Within r²SCAN+rVV10, a Si dangling bond (backed by three Si) near the interface of HfSiO4 on Si(001) (0.5 Å into the Si from interface 2, the lower (001) face of Si against HfSiO4, total charge 0, reaction: Si• + H2O → Si-OH + H) (remark: one path at one site in one model; the released atom ends up bonded, not free; an end point may not be fully relaxed; the path dips below its start; not checked against measurements) is found to have an energy of the initial state relative to the neutral dangling bond alone and H2O in the gas of -0.44 eV.

Within HISS, a Si dangling bond (backed by three C) near the interface of SiO2 on 4H-SiC(1-100) (0.2 Å into the 4H-SiC from interface 1, total charge 0, reaction: Si• + H2O → Si-OH + H) (remark: one path at one site in one model; not checked against measurements) is found to have an energy of the initial state relative to the neutral dangling bond alone and H2O in the gas of -0.23 eV and an energy of the transition state relative to the neutral dangling bond alone and H2O in the gas of 1.18 eV.